Simulation summary

## Si$_2$CN$_4$ [Aea2], Fe$_{\mathrm{i}}$ center
r2SCAN with HSE06 band edges results
remark: a lower state may be missing; such peaks were too low in GaN
PL band maximum ħω_max for radiative capture of a VBM hole in charge state 0: 1.24 eV